Calculated properties

compound	space group	theory	density [g/cm³]	energy above competing phases [meV/atom]	cohesive energy [eV/atom]
Rb2CaOsO6	Fm-3m	PBE	5.39	-15	4.77